At the r²SCAN level, hexagonal CaZnSn (P63mc, hexagonal) shows a density of 5.26 g/cm³, an energy above competing phases of -58 meV/atom, a cohesive energy of 2.86 eV/atom and a states at Fermi level of 0.09 per eV per atom. According to r²SCAN, orthorhombic Rb2Hg3S4 (Ibam, orthorhombic) has a density of 5.89 g/cm³, an energy above competing phases of -43 meV/atom and a cohesive energy of 2.34 eV/atom. At the r²SCAN level, Ag2Ta4O11 (Cm) shows a density of 8.37 g/cm³, an energy above competing phases of 30 meV/atom and a cohesive energy of 6.62 eV/atom. At the r²SCAN level, Mn4Co3GaC (I4mm) shows a density of 7.46 g/cm³, a cohesive energy of 4.30 eV/atom and a states at Fermi level of 0.455 per eV per atom.